Computed values

| crystal | space group | method | calculated G₀W₀ quasiparticle gap (excitonic effects neglected) [eV] |
|---|---|---|---|
| C₂₈H₃₀O₂N₈Se₈S₄ | P1̄, #2 | G0W0@r2SCAN, before the exciton | 3.40 |
| orthorhombic SnWO₄ | - | G0W0@r2SCAN, before the exciton | 2.71 |
| double perovskite Ca₂ScNbO₆ | - | G0W0@r2SCAN, before the exciton | 5.43 |
| Rb₃K(BF₄)₄ | P4̄m2, #115 | G0W0@r2SCAN, before the exciton | 13.29 |
| C₁₂H₈N₄S₂ | P2₁/c, #14 | G0W0@r2SCAN, before the exciton | 1.75 |
| Cs₂Mg₃Te₄ | Ibam, #72 | G0W0@r2SCAN, before the exciton | 4.28 |
| ScMoO4F | P4/nmm | G0W0@r2SCAN, before the exciton | 5.82 |
| CaHg₃As₆O₁₈Br₂ | P1, #1 | G0W0@r2SCAN, before the exciton | 3.92 |
| Ba(BF₄)F | P2₁, #4 | G0W0@r2SCAN, before the exciton | 12.22 |
| SrMgSi₂F₁₂ | P3̄, #147 | G0W0@r2SCAN, before the exciton | 13.18 |
| Ba₂YGaTe₅ | Cmc2₁, #36 | G0W0@r2SCAN, before the exciton | 1.56 |
| GaAlI₄ | P2₁/c, #14 | G0W0@r2SCAN, before the exciton | 5.04 |